Cl-covered α-cristobalite SiO2(101) (Cl coverage = 4.9 nm⁻²), C atom (in CH3; bonded to 3 H, and to Si of the surface) of reacted AlMe2Cl (split into CH3AlCl2 (with Cl from the slab, on Cl) and CH3 (on Si)), adsorbate coverage of 0.61 per nm² | PBEsol ΔSCF on r2SCAN+rVV10 geometries (remark: not checked against measurements; other products may be lower) | ΔE_B(C 1s) relative to gaseous Me2AlCl (reference C bound to 3 H and Al): -0.31 eV